First-principles data

- amorphous In-Ga-Zn-O (In:Ga:Zn = 1:2:1), O atom (bonded to 2 In and 1 Ga; 3.56 Å from the defect) at interstitial H (charge +1; as a hydroxyl; nearest metals Ga at 2.4 Å, Ga at 2.4 Å, Zn at 2.6 Å, Zn at 2.7 Å and In at 2.8 Å): r²SCAN (remark: not checked against measurements; a learned potential made the glass; without the cell's charged background, about 0.2 eV higher per unit of positive charge; with the core hole its sign may differ) initial-state O 1s binding-energy shift (relative to its element's mean in the defect-free film) -0.16 eV, initial-state O 1s binding-energy shift (relative to the same atom without the defect) 0.08 eV
- In-Ga-O in the amorphous phase (In:Ga at. ratio 2:1), O atom (bonded to 3 In and 1 Ga; 2.72 Å from the defect) at an O vacancy (charge +2; the missing O was bonded to 3 In; nearest metals In at 2.2 Å, In at 2.3 Å, In at 2.5 Å, In at 3.4 Å and In at 3.4 Å): r²SCAN (remark: not checked against measurements; a learned potential made the glass; without the cell's charged background, about 0.2 eV higher per unit of positive charge; with the core hole its sign may differ) initial-state O 1s binding-energy shift (relative to its element's mean in the defect-free film) 0.39 eV, initial-state O 1s binding-energy shift (relative to the same atom without the defect) 0.36 eV
- amorphous In-Ga-Zn-O (In:Ga:Zn = 2:1:3), O atom (bonded to 2 In and 2 Zn; 2.54 Å from the defect) at an O vacancy (charge 0; the missing O was bonded to 3 In and 1 Zn; nearest metals In at 1.9 Å, Zn at 2.3 Å, In at 2.4 Å, In at 2.5 Å and Zn at 2.8 Å): r²SCAN (remark: not checked against measurements; a learned potential made the glass; it may ionize in a larger cell; with the core hole its sign may differ) initial-state O 1s binding-energy shift (relative to its element's mean in the defect-free film) 0.33 eV, initial-state O 1s binding-energy shift (relative to the same atom without the defect) 0.31 eV
- Ga-Zn-O in the amorphous phase (Ga:Zn at. ratio 1:2), O atom (bonded to 1 Ga and 2 Zn; 3.88 Å from the defect) at an O vacancy holding one H (charge +1; as H on metal; the missing O was bonded to 1 Ga and 3 Zn; nearest metals Ga at 1.8 Å, Zn at 2.3 Å, Zn at 2.4 Å, Zn at 2.5 Å and Zn at 3.6 Å): r²SCAN (remark: not checked against measurements; a learned potential made the glass; without the cell's charged background, about 0.2 eV higher per unit of positive charge; with the core hole its sign may differ) initial-state O 1s binding-energy shift (relative to its element's mean in the defect-free film) -0.16 eV, initial-state O 1s binding-energy shift (relative to the same atom without the defect) -0.12 eV